## PdFe in R-3m
MACE-MPA-0 (machine-learned potential) results
elastic stiffness constant C44: 54.04 GPa
νH: 0.327
longitudinal wave velocity of the polycrystalline aggregate: 5.103 km s⁻¹
polycrystalline transverse sound velocity: 2.589 km s⁻¹
Debye temperature ΘD from the average sound velocity: 357.8 K

## VNb2WC4 in Pmm2, same cell size and shape as TaNb2WC4
DFT-PBEsol results
average nearest-neighbour interatomic distance: 2.223 Å
⟨dNN⟩ (V site, 6-fold coordination): 2.201 Å